Simulation summary

formula	space group	system	measured	theory	remark	result
Cp-covered Al-terminated Ni$_2$Al$_3$(10$\bar{1}$1)	-	simulation cell of 1.93 nm² in the surface plane	-	RPBE//rev-vdW-DF2	not checked against measurements	ΔE$_f$ per adsorbate at 0.5 nm^-2 vs. CH$_4$(g) and H$_2$(g), mean 5.77 eV; ΔE$_f$ per adsorbate at 1.0 nm^-2 vs. CH$_4$(g) and H$_2$(g), mean 5.85 eV; ΔE$_f$ per adsorbate at 1.6 nm^-2 vs. CH$_4$(g) and H$_2$(g), mean 5.93 eV; ΔE$_f$ per adsorbate at 2.1 nm^-2 vs. CH$_4$(g) and H$_2$(g), mean 5.93 eV; ΔE$_f$ per adsorbate at 2.6 nm^-2 vs. CH$_4$(g) and H$_2$(g), mean 6.17 eV; ΔE$_f$ per adsorbate at 3.1 nm^-2 vs. CH$_4$(g) and H$_2$(g), mean 6.28 eV
Ru (elemental ruthenium)	No. 194	interstitial N paired with F sitting off-centre in the Ru vacancy, supercell: 96 sites, separation: 3.54 Å, shared host neighbors: none, Ru neighbors: 3 for F, 6 for N	-	PBEsol on rescaled r2SCAN geometries	not checked against measurements; may include binding to the vacancy beside F; the interaction reaches far, so further shells and periodic images may matter	E$_{bind}$ (> 0 attractive, < 0 repulsive) 0.384 eV
romarchite (tin monoxide)	-	$\mathrm{Na_{Sn}}$–$\mathrm{F_{O}}$ complex, net charge 0 e	-	r2SCAN	-	q$_{Bader}$(Sn) for one atom 4.0 Å from the defect center 1.31 e; ⟨q$_{Bader}$⟩ over 3 Sn atoms at 4.7 Å from the defect centre 1.31 e; q$_{Bader}$(O) for one atom 5.1 Å from the defect center -1.32 e
pristine MgO(100)	-	recoil ejection of O from the surface, kick 50° from the outward normal at a random open azimuth to the outermost O, which has 5 O-Mg bonds to the surface, 1.41 nm² cell at 0 K, single trajectory after a 13.41 eV recoil	-	r2SCAN molecular dynamics	-	potential energy change ΔV at 6.56 fs along the trajectory 2.38 eV; potential energy change ΔV at 13.24 fs along the trajectory 4.69 eV; potential energy change ΔV at 19.88 fs along the trajectory 5.80 eV; potential energy change ΔV at 26.22 fs along the trajectory 6.99 eV; potential energy change ΔV at 34.51 fs along the trajectory 8.38 eV; potential energy change ΔV at 43.84 fs along the trajectory 8.97 eV
B-niobium pentoxide	-	point defect $\mathrm{Ag_{Nb}}$	-	DD-RSH-CAM	-	nearest-neighbor Ag-O distance (charge state -3) 2.04 Å; Ag off-site displacement, q = -3 0.11 Å; nearest-neighbor Ag-O distance (charge state -4) 2.21 Å; Ag off-site displacement, q = -4 0.11 Å
zinc-blende ZnS	F$\bar{4}$3m	$\mathrm{H_{i}}$–$\mathrm{V_{Zn}}$ complex, charge -1, C3v symmetry, local vibrational mode: the highest of 3, mainly a stretch of S-H	-	HSE06 at r2SCAN's lattice	-	harmonic frequency calculated in the 64-atom host supercell with one k-point 2545 cm-1
SiC (silicon carbide)	F$\bar{4}$3m	under equibiaxial tensile strain in the (111) plane, relaxed along the normal	-	r2SCAN	-	initial slope of the equibiaxial stress–strain curve 621 GPa
F-terminated amorphous HfO$_2$ (6.7 F nm⁻²)	-	surface Hf atom (bonded to 7 O, and to Cl of the adsorbate; 3.8 Å below the adsorbate-free surface's top heavy atom) beside intact adsorbed BCl3, surface coverage 0.84 nm⁻²	-	PBEsol ΔSCF on r2SCAN+rVV10 geometries	its lab check passed, but had no case like this; one small patch, and a learned potential made the glass; the surface is metastable, as it has a lower form; its calibration, in a metal, may not carry over; less sure for a transition metal in a compound	BE(Hf 4f7/2) relative to E$_{vac}$ of the surface prior to adsorption (single-line experimental calibration) 22.18 eV
(10$\bar{1}$4) MnCl$_2$	-	reaction Mn(Me2amd)2* → Mn vacancy + Mn(Me2amd)2(g) (Me2amd = N,N'-dimethylacetamidinate) at a top Mn atom (originally bonded to 5 Cl), lateral cell area of 1.58 nm²	-	r2SCAN+rVV10	not checked against measurements	energy required for desorption of the etch product 2.86 eV
GaF$_3$(01$\bar{1}$2) plus one GaF$_3$ unit	-	ligand transfer F* + Hhfac → hfac* + HF, which hands hfac to the added Ga atom (originally bonded to 6 F), lateral cell area of 2.01 nm²	-	RPBE//r2SCAN+rVV10	r2SCAN+rVV10 missed its lab check on barriers; a bond has opened before the start, over an unknown barrier; a lower path may exist; a surface atom is also pulled from its site; the barrier may be largely the molecule's release from another site	activation energy from the adsorbed state -0.08 eV; ΔE$_{TS}$ (relative to the separated reactants) 0.66 eV; reverse barrier height referenced to the adsorbed products 0.73 eV
Mo-site Sb in amorphous MoN	-	site-averaged	-	PBEsol on r2SCAN geometries	not checked against measurements; a learned potential made the glass	energy of substitution with Sb and Mo chemical potentials taken from the bulk elements 3.17 eV
a-InGaZnO (In:Ga:Zn = 4:1:1)	-	O atom (bonded to 2 In, 1 Ga and 1 Zn at 2.00 to 2.24 Å), defect-free quenched configuration #6	-	LAK on r2SCAN geometries	such values missed their lab check; a learned potential made the glass	C_Q(¹⁷O) -3.02 MHz
lone Sn adatom on H/Si(111) with every first-layer Si atom bearing one H	-	-	-	transition-state theory on r2SCAN+rVV10	this method missed its lab check on barriers; the search for paths was incomplete; a lower route may have been missed; it has partly or wholly broken a bond of the surface; assumes that the spin changes freely along the path	k$_{hop}$ per path along the easiest direction (T = 25 °C) 0.012 s⁻¹; k$_{hop}$ per path along the easiest direction (T = 100 °C) 11 s⁻¹; k$_{hop}$ per path along the easiest direction (T = 250 °C) 24000 s⁻¹; k$_{hop}$ per path along the easiest direction (T = 400 °C) 1.8e+06 s⁻¹
beta-Si3N4	P63/m	Al on Si's site next to O on N's site, on the N site with 3 Si neighbours at a mean 1.73 Å, net spin 1 μB at charge -1 and 0 μB at charge -2	-	DD-r2SCAN	one charge is never the lowest (negative U); the pair isn't bound at some charges	total mass-weighted distortion ΔQ (-1/-2) 2.09 amu^½ Å; max. atomic displacement, -1/-2 0.36 Å
zinc-blende gallium phosphide	F$\bar{4}$3m	point defect $\mathrm{Cr_{Ga}}$, energetically preferred configuration in each charge state	GaP (F-43m): defect level above the valence band = 1.12 eV (for Cr, acceptor (-/0), substitutional on cation site)	DD-r2SCAN	not checked against measurements	(0/-) CTL above the VBM 1.08 eV; pressure coefficient of the (0/-1) charge transition level with respect to the valence band edge 13 meV/GPa; pressure coefficient of the depth of the (0/-1) charge transition level below the conduction band edge -31 meV/GPa
GaSb (gallium antimonide)	F$\bar{4}$3m	gallium recoil atom, E$_{recoil}$ = 7.57 eV, single run, T = 0 K, N = 144 atoms, CN = 4 (Sb), PKA direction [0.27 -0.77 1], 48° off the PKA→Sb bond vector, impact parameter b = 1.1 Å to Ga 4.2 Å ahead	-	r2SCAN	not checked against measurements	stored energy E$_{stored}$ of the displacement damage after structural relaxation 4.08 eV
surface reaction Al(C$_2$H$_5$)(CH$_3$)* → Al(C$_2$H$_5$)* + CH$_3$* over Al-terminated D0_23-ZrAl$_3$(110)	-	-	-	optB88-vdW//rev-vdW-DF2	this method puts whole depositions too far uphill	reaction energy with each species adsorbed separately -0.15 eV
hydroxylated (101) face of α-cristobalite SiO$_2$ with 4.9 OH nm⁻² present as single silanols	-	band of the torsion of OH bonded to Sn (one mode per cell) at the reacting site before the step Sn-O-H* + HfCl4 → Sn-O-HfCl3* + HCl (earlier: SnCl4 binds at O-H and loses Cl as HCl, then H2O replaces the grafted group's Cl with OH, releasing HCl (three times)), lateral cell size 1.6 nm²	-	rev-vdW-DF2	such values missed their lab check in r2SCAN+rVV10; less sure, as it couples to atoms that were held	harmonic frequency 384 cm-1
CO adsorbed on bare TaC(100)	-	coverage 0.78 per nm², intact	-	rev-vdW-DF2	the same calculation in r2SCAN+rVV10 missed its lab check	adsorption energy E$_{ads}$ (negative = exothermic) -1.19 eV
a-InGaZnO (In:Ga:Zn = 3:1:1)	-	O atom (bonded to 2 In and 1 Ga; 3.16 Å from the defect) at an O vacancy holding one H (charge +1; as H on metal; the missing O was bonded to 2 In and 2 Zn; nearest metals Zn at 1.9 Å, Zn at 1.9 Å, In at 2.1 Å, In at 2.5 Å and Zn at 3.7 Å)	-	r2SCAN	such values missed their lab check; a learned potential made the glass	C_Q(¹⁷O) 3.81 MHz; EFG tensor asymmetry 0.21
surface step H$_2$O* + O* → 2 OH* on the Ir(211) surface at a preadsorbed O coverage of 9.1 nm⁻²	-	simulation cell of 1.09 nm² in the surface plane	-	rev-vdW-DF2	this method missed its lab check on clean surfaces' barriers; the layer has a lower arrangement that the search missed; the layer rearranges into a higher form than its reference, and a lower one may exist; the search may have missed a lower arrangement of the layer	ΔE$_{TS}$ relative to the clean surface (gas-phase reference for both) 1.12 eV
V atom inserted into amorphous TaB$_2$	-	largest interstitial voids as initial sites, relaxed, arithmetic mean over sites	-	RPBE on r2SCAN geometries	the same calculation in r2SCAN missed its lab check; a learned potential made the glass; single hops understate the barrier to diffusion	E$_m$ of the easiest single hop 2.95 eV; saddle-point energy of the lowest-barrier hop relative to bulk V 2.26 eV
bond cleavage in adsorbed SiCl$_2$ yielding SiCl* + Cl* on the Mo/Si termination of tetragonal MoSi$_2$(110)	-	-	-	optB88-vdW//rev-vdW-DF2	the same calculation in rev-vdW-DF2 missed its lab check	activation energy from the adsorbed reactant 0.12 eV; E$_a$,app (from the gas-phase reactant) -2.34 eV
6-layer stack of BN in Ab Bc Ca Ab Bc Ab stacking	-	anion positions in capital letters, lowest atomic plane first	-	HSE06-D3(BJ) on r2SCAN+rVV10 geometries	not checked against measurements	potential step ΔV (upper minus lower vacuum) 354.6 mV; vertical 2D polarization (up is positive) 3.14 pC/m